Compound; Symmetry; System; experimental value; Method; Remark; Result
CoCu3; R-3m; -; -; r2SCAN meta-GGA; -; lowest ω_opt(Γ) (< 0 if imaginary) 79.86 cm⁻¹
C5CrSi3Ti; P3m1; -; -; PET-OMat-S (machine-learned potential); without LO-TO splitting; ω_max(Γ) 796 cm⁻¹
AuO3Ta; R-3c; on the lattice of AgTaO3; -; N12; -; calculated E_gap 0.97 eV
Mg3InAlS6; R3m; -; -; rVV10; without LO-TO splitting; ω_max(Γ) 420 cm⁻¹
Ag4CaP2; Cmmm; -1.6% biaxial strain in the (001) plane; -; DFT-LDA; -; average DOS within approximately ±0.2 eV of the Fermi level 0.256 states/eV per atom
Al3BNi8; P422; -; -; HSE06 hybrid DFT; -; "average DOS within approximately ±0.4 eV of the Fermi level 0.370 states/eV per atom; VRH shear modulus G 45.73 GPa; VRH Young's modulus 125.4 GPa; C11 243.7 GPa; C12 180.1 GPa; C13 104.7 GPa"
CsRbSe2; Pmc2_1; -; -; DFT (PBEsol); -; "lowest ω_opt(Γ) (< 0 if imaginary) 32.79 cm⁻¹; average ε∞ 4.786; n_avg (long-wavelength limit, mean over directions) 2.188"
BaCrO6SrTa; F-43m; -; -; PBEsol+U; not the ground state; magnetization M 0.30 μB per atom
C2Nb3P2Zr; P3m1; on the lattice of TiNb3C2P2; -; DFT-LDA; -; calculated E_gap 0.00 eV
CuNb2Sb3; P-4m2; -; -; rev-vdW-DF2; -; average DOS within approximately ±0.2 eV of the Fermi level 0.586 states/eV per atom
LiBa2AgAs2; P-6m2; on the lattice of LiBa2AgP2; -; mBJ; -; calculated Eg^dir 0.999 eV
Al4As4CdS; R3m; -; -; MVS; -; electron effective mass m* 0.35 m0
BeTe; R-3m; -; BeTe (F-43m): smallest direct gap = 4.2 eV; HSE06+D3(BJ); -; calculated Eg^dir 3.512 eV
AsIn4Sb3; P-4m2; -; -; SCAN0; -; calculated E_gap 0.82 eV
Al3Ga2P5; C2; on the lattice of Ga2Al3As5; -; DD-RSH-CAM; -; calculated Eg^dir 2.519 eV
Hg2MgTe5Zn2; R3m; -; -; DFT-LDA; -; volume 31.0 Å³/atom
PtS2SeSn; C2/m; -2.25% biaxial strain in the (010) plane, other dimensions held; -; r2SCAN+rVV10; -; "mean nearest-neighbour distance 2.384 Å; smallest first-neighbour distance of sulfur 2.339 Å; maximum distance from S to its first-shell neighbors 2.429 Å"
Br2HgI2Li2; P1; -; -; PET-OMat-S (machine-learned potential); -; lowest ω_opt(Γ) (< 0 if imaginary) 34.67 cm⁻¹
AgCu2Pd3; P-3m1; -; -; HISS; -; calculated E_gap 0.00 eV
AtClH8N2; F-43m; at 1.5 GPa; -; r2SCAN meta-GGA; -; "lowest ω_opt(Γ) (< 0 if imaginary) 86.30 cm⁻¹; average ε∞ 3.239; n_avg (long-wavelength limit, mean over directions) 1.800; birefringence Δn (ne − no) 0.000"
Br6HfLi2; P-31m; -; -; rVV10; without LO-TO splitting; ω_max(Γ) 262 cm⁻¹
Sr2MgBi2; Cmc21; -; -; DFT-LDA; doubtful: it includes the strain energy of another functional's geometry; formation enthalpy -0.84 eV per atom
Be3S3TeZn; R3m; -; -; PET-MAD-S 1.6 (machine-learned potential); -; "C44 42.98 GPa; νH 0.240; longitudinal acoustic velocity (polycrystalline average) 6.179 km/s; transverse sound velocity vt of the polycrystalline aggregate 3.613 km/s; elastic Debye temperature θD 459.3 K"
AgCuIr; P4/nmm; -; -; PET-OMat-S (machine-learned potential); -; lowest ω_opt(Γ) (< 0 if imaginary) 52.81 cm⁻¹
Cd2InLiS4; I-42m; -; -; r2SCAN meta-GGA; -; lowest ω_opt(Γ) (< 0 if imaginary) 65.25 cm⁻¹
antiperovskite AlCGd3; -; -2.4% biaxial strain in the (001) plane; -; HSEsol; -; "average DOS within approximately ±0.2 eV of the Fermi level 0.310 states/eV per atom; spin polarization around the Fermi energy -13.01 %; maximum local spin moment 7.031 Bohr magnetons; ΔE vs. the undeformed cell 17.23 meV atom⁻¹; average in-plane stress (tensile positive) -5.038 GPa"
Al2NP; P3m1; at 2.5 GPa; -; r2SCAN+D3(BJ); -; volume 14.6 Å³/atom
CaO3Pd; Cmcm; -; -; r2SCAN meta-GGA; -; "VRH shear modulus G 82.51 GPa; VRH Young's modulus 211.6 GPa; νH 0.282; longitudinal acoustic velocity (polycrystalline average) 6.889 km/s; transverse sound velocity vt of the polycrystalline aggregate 3.795 km/s"
La2AlZn; Cmmm; -; -; DFT (PBEsol); -; "average DOS within approximately ±0.4 eV of the Fermi level 0.805 states/eV per atom; highest Gamma-point phonon wavenumber of the calculated cell 222.4 cm⁻¹"
As3Ga5InP3; P3m1; -; -; r2SCAN meta-GGA; -; "mass density 4.833 g/cc; mean nearest-neighbour distance 2.414 Å; unit cell dimension a 3.977 Å; c 19.59 Å; average As-site bond length (4 nearest neighbors) 2.469 Å"
L10 AuCu; P4/mmm; -1.6% uniaxial strain along [001]; -; HSE06 hybrid DFT; -; lowest ω_opt(Γ) (< 0 if imaginary) 134.7 cm⁻¹
KIF2; P63/mmc; -1.5% biaxial strain in the (10-10) plane; -; LDA+SOC; -; volume 23.1 Å³/atom